According to r²SCAN, the samarium palladium antimonide SmPdSb₂ (space group P4/nmm) has a free-carrier plasma energy without interband screening of 4.29 eV, a minimum unscreened plasma energy over polarizations of 2.62 eV, a lowest plasmon energy of 15.55 eV, a localized surface plasmon resonance quality factor −ε1/ε2 at 633 nm of 0.45, a solar absorptance at zero transmittance of 39 % and a daylight transmittance of a 10 nm film of 40 %.
At the r2SCAN+U level, perovskite CrTlO₃ shows an average volume of thallium atoms by Bader partitioning of 14.7 Å3, an average volume of chromium atoms by Bader partitioning of 7.5 Å3 and an average volume of oxygen atoms by Bader partitioning of 11.1 Å3.
According to r²SCAN, the Zr-Co-Au compound Zr₃CoAu (space group C2/m) has a hyperbolic bandwidth of 0.00 eV and a mean imaginary dielectric constant ε₂ due to interband transitions at wavelengths of 800 to 2500 nm of 50.
At the r2SCAN+rVV10 level, MgAg₂P₂S₆ (space group C2/c) shows a main component Vzz of the EFG tensor at Ag of 13.5 ×10²¹ V/m², an Ag-site field-gradient asymmetry parameter of 0.03, a main component Vzz of the EFG tensor at Mg of -0.55 ×10²¹ V/m², a Mg-site field-gradient asymmetry parameter of 0.95, a magnitude of CQ(Mg) of 2.67 MHz and a maximum magnesium nuclear quadrupole resonance (NQR) frequency of 0.712 MHz.
According to r2SCAN+rVV10, BiSb3 (space group Pmm2) has a free-carrier plasma energy without interband screening of 2.17 eV, a minimum unscreened plasma energy over polarizations of 1.23 eV, a lowest plasmon energy of 5.10 eV, a localized surface plasmon resonance quality factor −ε1/ε2 at 633 nm of 0.24, a solar absorptance at zero transmittance of 26 % and a daylight transmittance of a 10 nm film of 9 %.
At the r²SCAN level, the Zr-Ti-In compound Zr₂Ti₂In (space group I4/mmm) shows a C11 of 177 GPa, a C12 of 61.4 GPa, a C13 of 67.3 GPa, a C33 of 167 GPa, a C44 of 56.0 GPa and a C66 of 19.7 GPa.
According to r²SCAN, the hafnium platinum germanide Hf₂Pt₉Ge (space group P4/mmm) has a Hf 5d orbital occupancy per atom of 2.9, a DOS-weighted average of E − EF over occupied Hf 5d states of -4.21 eV, a Pt 5d orbital occupancy per atom of 9.0, a DOS-weighted average of E − EF over occupied Pt 5d states of -3.80 eV, a Ge 4s orbital occupancy per atom of 1.6 and a DOS-weighted average of E − EF over occupied Ge 4s states of -9.25 eV.
According to GW (G0W0@r2SCAN), BiAsSe₃ (space group R3m) has a computed electronic band gap of 0.71 eV.
At the r²SCAN level, the gold tin arsenide AuSn₃As₂ (space group Immm) shows a main component Vzz of the EFG tensor at As of -1.88 ×10²¹ V/m², an As-site field-gradient asymmetry parameter of 0.35, a magnitude of CQ(As) of 14.2 MHz and a maximum arsenic nuclear quadrupole resonance (NQR) frequency of 7.22 MHz.
At the r²SCAN level, the Co-Rh-Ir compound CoRhIr (space group Imm2) shows an average volume of cobalt atoms by Bader partitioning of 9.9 Å3, an average volume of rhodium atoms by Bader partitioning of 13.7 Å3 and an average volume of iridium atoms by Bader partitioning of 15.6 Å3.
According to r2SCAN+rVV10, the rubidium lead chloride Rb₂PbCl₄ (space group Pbam) has a formation energy relative to the convex hull of 18 meV/atom, an atomisation energy per atom of 3.37 eV per atom, a volumetric mass density of 3.72 g/cm³ and a SOC-corrected formation energy of -1.892 eV per atom.
According to r²SCAN, the Mg-Ag-Au compound Mg₈Ag₂Au (space group C2/m) has an imaginary part of the dielectric constant due to interband transitions at 0.5 eV of 111, an imaginary part of the dielectric constant due to interband transitions at 0.75 eV of 51, an imaginary part of the dielectric constant due to interband transitions at 1 eV of 27, an imaginary part of the dielectric constant due to interband transitions at 1.25 eV of 23, an imaginary part of the dielectric constant due to interband transitions at 1.5 eV of 29 and an imaginary part of the dielectric constant due to interband transitions at 2 eV of 18.
At the r²SCAN level, the rubidium tin oxide Rb₂SnO₂ (space group P1̄) shows a formation energy relative to the convex hull of 0.0 meV/atom, an atomisation energy per atom of 3.60 eV per atom, a volumetric mass density of 4.34 g/cm³ and a SOC-corrected formation energy of -1.513 eV per atom.
At the r²SCAN level, BaPdAuGaSn (space group P4/nmm) shows a mean net atomic charge of Ba from Bader analysis of 1.31 e, a mean net atomic charge of Pd from Bader analysis of -0.72 e, a mean net atomic charge of Au from Bader analysis of -1.13 e, a mean net atomic charge of Ga from Bader analysis of 0.32 e and a mean net atomic charge of Sn from Bader analysis of 0.22 e.
According to r²SCAN, the calcium palladium platinum phosphide Ca₂Pd₂Pt₆P (space group Amm2) has a lightness (L*) of 82, an a* value of 0.00, a CIELAB b* of 5 and a CIE 1976 a,b chroma of 5.
At the r²SCAN level, the silver cadmium fluoride AgCdF₆ (space group P1̄) shows a computed minimum direct band gap of 0.63 eV.